Computed values

ScTiAl2O6 in I-42m, at 5 GPa by DFT-LDA => net magnetic moment μ 0.09 μ_B/atom
AlV₃O₆ in Pm, monoclinic by DFT (PBE) => net magnetic moment μ 0.48 μ_B/atom
NaNi₂P₂O₈ in P2₁/c, monoclinic by PBE+U => net magnetic moment μ 0.23 μ_B/atom
MnAlF₅ in Immm, orthorhombic by DFT (PBEsol) => net magnetic moment μ 0.71 μ_B/atom
VSnS₄ in P-3m1, trigonal by vdW-DF => net magnetic moment μ 0.17 μ_B/atom
SrFeO₂ in P4/mmm, tetragonal, +2.4% biaxial strain parallel to (001) by WC => net magnetic moment μ 0.78 μ_B/atom
LaFe4Sb12 in Im-3 by DFT (PBE) => net magnetic moment μ 0.06 μ_B/atom
LaMnZn₂ in P4/mmm, tetragonal by r2SCAN meta-GGA => net magnetic moment μ 0.89 μ_B/atom